DFT results

compound, symmetry, system, theory, EA [eV], experiment
ordered ZrSn₀.₅Si₀.₅O₄, I-4m2, "(100) slab, 10.2 Å film", PBE, 4.3, -
ordered GeS₀.₅Se₀.₅, P2₁/m, "freestanding sheet, 2 layers", WC, 3.8, -
CrSBr, Pmmn, "freestanding sheet, 1 layer", LDA, 5.5, -
ordered Zr₀.₅Ti₀.₅O₂, C2/m, "(100) slab, 6.1 Å film", LDA, 4.4, -
rock-salt LiH, -, "(110) slab, 4.2 Å film", HSE03, 1.2, -
InGa₂As₃, Imm2, "(100) slab, 8.1 Å film", PBE, 3.9, -
chalcopyrite ZnSnP2, I-42d, "(110) surface, 4.0 Å film", PBEsol, 4.3, "ZnSnP2 (chalcopyrite, I-42d): electron affinity 4.25 eV"
ordered Si₀.₅Ge₀.₅O₂, Cmmm, "(100) slab, 12.3 Å film", revPBE, 5.3, -
Cd2SSe, P3m1, "(11-20) surface, 4.2 Å film", PBE, 3.7, -
Ge, -, "(001) slab, 7.2 Å film, hydrogen-capped", PBE, 3.6, -
ordered GaP₀.₂As₀.₄Sb₀.₄, R3m, "(11-20) slab, 4.1 Å film", LAK, 3.6, -
rutile-type ZrO₂, -, "(001) slab, 8.1 Å film", PBE, 2.0, ZrO2 (phase not stated): electron affinity 2.07 eV